Calculated properties

## a-SiO$_2$ (4.1 OH/nm²), C atom (in a molecule with no bond to the surface; bonded to 2 C and Si) of intact adsorbed SiPh(OMe)3, coverage 0.69 per nm²
PBEsol ΔSCF on r²SCAN+rVV10 geometries results
remark: its lab check passed, but had no case like this; one small patch, and a learned potential made the glass; the surface is metastable, as it has a lower form
C 1s core ionization energy (relative to the vacuum level of the surface with no adsorbate, calibrated using one experimental peak): 289.54 eV

## SnCl$_3$⁻ formation through loss of neutral OAc in DEA to gaseous SnCl$_3$(OAc)
ωB97M-V//ωB97X-D3(BJ) results
remark: not checked against measurements
0 K thermochemical threshold energy: -0.41 eV

## dinickel silicide (Ni$_2$Si) (Pnma), shear displacement by [010] across the (001) plane, between atomic planes 0.61 Å apart, axes b < a < c
r2SCAN results
remark: not checked against measurements
γ$_{us}$ (normal and lateral relaxation): 1642 mJ/m²
normalized displacement at the GSFE curve maximum, with sideways relaxation also allowed: 0.5

## Si2N2O (Cmc21), interstitial H, charge +1, atom: O with 2 Si at 1.61 to 1.66 Å, 3.6 Å from the defect
r²SCAN ΔSCF results
remark: such values missed their lab check
O 1s XPS chemical shift relative to the defect-free host: 1.04 eV
initial-state term of ΔE$_B$(O 1s) (defective minus perfect crystal): 1.06 eV
screening contribution to the O 1s binding-energy shift with respect to the pristine crystal: -0.02 eV

## ion-pair production in the gas phase (e + AsHBr2 → AsBr2⁺ + H⁻ + e)
r²SCAN-D4//ωB97X-D3(BJ) results
remark: not checked against measurements
0 K thermochemical threshold energy: 10.36 eV

## gaseous MgCpH, name: (cyclopentadienyl)hydridomagnesium
ωB97M-V//ωB97X-D3(BJ) results
C 2p contribution to the orbital from which the electron is removed in vertical ionisation: 98 %
rms radius of the orbital vacated by ionization without geometry relaxation: 1.7 Å

## a-HfO$_2$ (6.7 OH/nm²), reaction O-H* + HfCp2Cl2 → O-Hf(C5H5)2Cl* + HCl (HfCp2Cl2 = dichlorobis(cyclopentadienyl)hafnium) at a full inhibitor layer of bis(dimethylamino)dimethylsilane (bound by SiMe2(NMe2)2 + H* → SiC4H12N* + C2H7N; 1.7 per nm²), 1.19 nm² cell
ωB97M-V//r²SCAN+rVV10 results
remark: not checked against measurements; one patch of a glass that a learned potential made
energy of the separated products relative to the separated reactants: 0.85 eV

## RuO(OH)* dissociation to RuO$_2$* + H* at the (10$\bar{1}$5) surface of ruthenium
r²SCAN+rVV10//rev-vdW-DF2 results
remark: the same calculation in rev-vdW-DF2 missed its lab check
reaction barrier measured from the adsorbed reactant: 0.88 eV

## surface decomposition of SiHI$_2$* to SiHI* + I* on the Si termination of tetragonal-phase MoSi$_2$(112)
RPBE//rev-vdW-DF2 results
remark: not checked against measurements
reaction energy relative to isolated adsorbed species, without coadsorbate interactions: -0.45 eV

## monoclinic (P21/c) HfO2 with Ca on 6.25% of the cation sites and compensating vacancies on 3.12% of the O sites, clamped to the polar phase's (001) plane at -2% biaxial strain, in its own lowest orientation, one quasi-random Hf30Ca2O62 cell
r²SCAN+rVV10 results
average effective coordination number of Ca: 5.7
mean bond distance of Ca to its bonded neighbours: 2.242 Å
average effective coordination number of Hf: 6.5
mean bond distance of Hf to its bonded neighbours: 2.102 Å
average effective coordination number of O: 3.4
mean bond distance of O to its bonded neighbours: 2.107 Å

## gas-phase reaction SbH2(NH2) → SbH + NH3
r²SCAN-D4//PBE0-D3(BJ) results
remark: not checked against measurements
enthalpy of reaction at 298 K: 64.6 kJ mol⁻¹

## bare NiSi(010), in the setting Pnma, whose b is the shortest axis, N atom (in C3H10AlN; bonded to 3 C and Al) of reacted AlH3(NMe3) (split into C3H11AlN (on Ni and Si) and H (on Si)), coverage 0.89 per nm²
r²SCAN ΔSCF on r²SCAN+rVV10 geometries results
remark: not checked against measurements; the thin slab distorts; the surface is metastable, as it has a lower form; other products may be lower
initial-state part of the N 1s shift (relative to N bonded to 3 C and Al in gaseous AlH3(NMe3), after adding the adsorbate-free surface's work function): 1.44 eV